According to one-shot HSE06 on r2SCAN+rVV10 orbitals and geometries, a freestanding Hf0.5Zr0.5O2 membrane with (111) faces and 5 cation layers, derived from the centrosymmetric Pbcn polymorph (indexing cell: 4.9 × 5.7 × 5.2 Å, cation order: alternating Hf/Zr planes, biaxial strain: +1.5%, adsorbates: none) (remark: not checked against measurements) has an E_surf (mean of both faces, relative to the equally strained crystal) of 1.3 J/m^2, an energy above the unstrained bulk P21/c phase of 495.1 meV per cation and a bulk energy difference ΔE (equally strained parent crystal minus unstrained monoclinic P21/c) of 96.2 meV per cation. According to one-shot HSE06 on r2SCAN+rVV10 orbitals and geometries, a substrate-free HfO2 film 6 cation layers thick, cut parallel to the (110) plane of the tetragonal P42/nmc crystal (top and bottom surfaces each with 2 O swapped for as many NH per 26 Å², Miller indices of the 3.6 × 3.6 × 5.2 Å cell) (remark: not checked against measurements; it may have no barrier to the lower form; only metastable) has an E_surf (mean of both faces, relative to the crystal and free NH3 and H2O at 0 K) of 3.0 J/m^2 and an energy measured from bulk monoclinic (P21/c) and reservoirs of free NH3 and H2O at 0 K of 974.7 meV per cation. At the one-shot HSE06 on r2SCAN+rVV10 orbitals and geometries level, a free-standing (010) slab of polar orthorhombic (Pca21) ZrO2 with 3 cation layers (polar along c, both faces bare) (remark: not checked against measurements; it may have no barrier to the lower form; only metastable) shows an E_surf (mean of both faces) of 2.0 J/m^2 and an E_rel (reference: bulk monoclinic P21/c) of 1183.8 meV per cation.